{"formula": "hydroxyl-covered anatase TiO2(001) with a terminal OH density of 4.7 × 10¹⁴ cm⁻²", "case": "surface Ti atom (bonded to 4 O, and to O of the adsorbate; 1.5 Å below the adsorbate-free surface's top heavy atom) beside reacted MeCHO (turned into C2H5O2 (with OH from the slab, on Ti)), adsorbed at an areal density of 0.78/nm²", "xc": "r2SCAN+rVV10", "remark": "the real surface's full reconstruction is left out; other products may be lower", "shortest bond length Ti-O [Å]": 1.78, "longest bond length Ti-O [Å]": 2.04, "bond length Ti-O (to the adsorbate) [Å]": 1.78}